DFT results

Task: estimate the r2SCAN meta-GGA result for the 193Ir Mössbauer spectrum of VFe4Ir (C2/m).
Answer: Ir quadrupole splitting 0.65 mm/s, main component Vzz of the EFG tensor at Ir 3.80 ×10²¹ V/m² and Ir-site field-gradient asymmetry parameter 0.83

Q: What does r2SCAN + SOC give for Pd4Cu (I4/mmm)?
A: The MAE/V is -0.18 MJ/m³ and the magneto-crystalline anisotropy energy E_MCA is -0.020 meV per magnetic atom.

Q: What does r2SCAN meta-GGA give for thallium(I) dihydrogen phosphite (Pna21)?
A: The per-axis rms displacement of Tl atoms from equilibrium at 0 K is 0.046 Å, the per-axis rms displacement of H atoms from equilibrium at 0 K is 0.136 Å, the per-axis rms displacement of P atoms from equilibrium at 0 K is 0.056 Å and the per-axis rms displacement of O atoms from equilibrium at 0 K is 0.079 Å.

Q: What does r2SCAN with HSE06 band edges give for Ta on Ga's site in ZnInGaO4 (R3m) (remark: further charges may be stable)?
A: The transition level ε(+1/0) measured from the VBM is 2.98 eV.

Q: What does r2SCAN + SOC give for Ni8Pt2Ge (C2/m)?
A: The μ_orb of Pt (spins ∥ [101]) is 0.073 μB and the mL(Pt) with the spin axis along [−0.08 0 1] is 0.084 μB.

Task: estimate the r2SCAN + SOC result for V5CrGe2 (P-4m2).
Answer: mL(Cr) with spins along the c direction -0.006 μB and m_orb(Cr) for M ∥ a -0.009 μB

Q: What does r2SCAN+U give for Ca3Mo2Si3O12 (Ia-3d) (at 300 K)?
A: The cubic anharmonic force as a percentage of the harmonic force at classical thermal displacements is 14, the percentage share of four-phonon interactions in the scattering of heat-conducting phonons is 5 and the percentage of κ_lat carried by phonon coherences is 16.

Task: estimate the r2SCAN+rVV10 with HSE06 band edges result for the rhombohedral GeSb2Te4(0001)/hexagonal Na3P(0001) interface (remark: this method missed its lab check).
Answer: valence band discontinuity ΔEv (positive if higher in the film) -0.02 eV and conduction band discontinuity ΔEc (positive if higher in the film) -1.06 eV

Q: What does r2SCAN meta-GGA give for Cu2AuGeSe4 (I-42m)?
A: The Au quadrupolar coupling constant CQ (absolute value) is 100 MHz and the highest zero-field quadrupole resonance frequency of the Au nuclei is 50.0 MHz.

Q: What does r2SCAN+rVV10 give for NaTeCl6 (C2/m)?
A: The shortest Te–Cl distance is 2.44 Å and the shortest Na–Cl distance is 2.76 Å.

Task: estimate the r2SCAN meta-GGA result for Y5Zr4Co4 (I4/m).
Answer: magnon stiffness 675 meV Å² and exchange stiffness 3.1 pJ/m

Q: What does r2SCAN+U give for Mg2InWO6 (P1)?
A: The per-axis rms displacement of Mg atoms from equilibrium at 0 K is 0.050 Å, the per-axis rms displacement of In atoms from equilibrium at 0 K is 0.032 Å, the per-axis rms displacement of W atoms from equilibrium at 0 K is 0.026 Å and the per-axis rms displacement of O atoms from equilibrium at 0 K is 0.053 Å.